Simulation summary

vdW-DF-cx predicts that the (010) surface of Bi2InO4F [C2/m] (3.4 Å film) has an EA of 2.92 eV.
GAM gives a sheet of Ga6 S1 Se5 (remark: doubtful) an EA of 3.64 eV.
DFT-HSE06 predicts that the (11-20) face of Bi2 O6 U1 [P-3m1] (5.8 Å slab) has an EA of 2.93 eV.
HISS predicts that a sheet of ordered HfSe0.5Te1.5 [Pm] (1-layer slab) (remark: doubtful) has an EA of 4.67 eV.
TASK predicts that the (100) face of Ga5 In1 N6 [C2] (14.6 Å slab) has an EA of 3.61 eV.
DFT-r2SCAN gives the (010) face of ordered In0.5Ga0.5S [P2_1/m] (7.3 Å slab) an EA of 3.38 eV.
SOGGA gives the (100) face of Al1 Mg2 Na1 Se4 [I-42m] (9.4 Å slab) an EA of 3.89 eV.
HSE12 gives the (100) face of ordered Mg0.4Zn0.6Te [I-4m2] (8.8 Å slab) an EA of 3.04 eV.
HISS+SOC predicts that the (010) face of O4 Pd1 Sr2 [Pbam] (4.9 Å slab) has an EA of 2.27 eV.
DFT-HSE06 gives the (100) face of Cd2 Mg1 O3 [Cmc2_1] (5.3 Å slab) an EA of 3.65 eV.
rev-vdW-DF2 predicts that the (100) face of Ba1 Bi1 Cd1 F1 [P4/nmm] (4.6 Å slab) has an EA of 3.22 eV.
DFT-r2SCAN predicts that the (11-20) face of NiAs-type barium oxide (3.7 Å slab) has an EA of 0.60 eV. Experiment gives BaO (Fm-3m) an electron affinity of 1.3 eV.
WC gives the point defect Sb_S (site 1 of 2) in a sheet of Br2 S2 Zr1 (doped with 8.33% antimony) (remark: doubtful) an EA of 5.07 eV.
DFT-HSE06 gives the (10-11) face of B1 Rb1 S2 [R-3c] (11.2 Å slab) an EA of 2.14 eV.
HSE12s+SOC gives the (001) face of ordered In0.5Ga0.5AlO3 [C2/c] (5.2 Å slab) an EA of 4.62 eV.
EV93 gives the (11-20) face of ordered Mg0.4Zn0.6S0.2Se0.8 [R3m] (8.0 Å slab) an EA of 2.93 eV.